| compound | symmetry | system | theory | ΔEQ(¹⁹⁷Au) [mm/s] |
|---|---|---|---|---|
| Au2La | P6/mmm | element: Au | DFT (r2SCAN) | 3.98 |